tetragonal TiZrSn2O6 (P4mm, #99) by PW91 => mean electron mass 0.35 electron masses